Calculated properties

According to r2SCAN, a V_Re^0 center (site 3 of 4) in Fe2Re2HfMg in Pm (36-atom simulation cell) has a N(E) within ~0.4 eV of EF of 0.729 states/eV per atom, a spin polarisation near the Fermi level of -1.99 % and a largest on-site spin moment of 2.271 μ_B.

According to PBEsol, Al10TiNb in P312 has a N(E) within ~0.4 eV of EF of 0.611 states/eV per atom.

According to PBE+D3(BJ), a Lu_Zr center in MoZrS4 in Pmmn (on 1 of 4 sublattice sites) has a N(E) within ~0.4 eV of EF of 0.558 states/eV per atom.

At the PBE+D3(BJ) level, MoReS4 in P-1 shows a N(E) within ~0.4 eV of EF of 0.417 states/eV per atom.

At the PBE level, S substituting for C in Nb2C in P-3m1 (25% S) shows a N(E) within ~0.4 eV of EF of 0.529 states/eV per atom.

According to PBE, a V_Hf^0 center in Ru2HfSrSi2 in P4mm (24-atom simulation cell) has a N(E) within ~0.4 eV of EF of 0.597 states/eV per atom.

According to PBEsol, a Bi_Ti center in TiZrHfN3 in P3m1 (on 1 of 4 sublattice sites) has a N(E) within ~0.4 eV of EF of 0.354 states/eV per atom.

According to rev-vdW-DF2, a W_Te^0 center (next to 3 Cr) in CrWTe4 in P-6m2 (24-atom simulation cell) has a N(E) within ~0.4 eV of EF of 0.386 states/eV per atom, a spin polarisation near the Fermi level of 22.95 %, a net magnetic moment of the simulation cell (spin only) of 4.784 μ_B and a largest on-site spin moment of 2.206 μ_B.

At the PBEsol level, NiPdGeSi in Pmn21 shows a N(E) within ~0.4 eV of EF of 0.298 states/eV per atom.

At the PBE level, a nanosheet of Sn2Hf2Te3SSe4 shows a N(E) within ~0.4 eV of EF of 0.295 states/eV per atom and a mixing energy relative to isostructural HfSnS2Se2 and HfSnTe2Se2 sheets of 1.601 meV per atom.

According to PBE, Ge7C in P3m1 (remark: doubtful) has a N(E) within ~0.4 eV of EF of 0.121 states/eV per atom.

At the PBEsol level, a Zr_Ta center in Co6TaTi in P4/mmm (on 1 of 4 sublattice sites) shows a N(E) within ~0.4 eV of EF of 1.185 states/eV per atom.